At the DFT (r2SCAN) level, Al3ScO6 (No. 146) shows a mean electron mass of 2.58 electron masses. According to GW (G0W0@PBE), GeSiO4 (No. 113) has a theoretical smallest direct gap of 4.992 eV.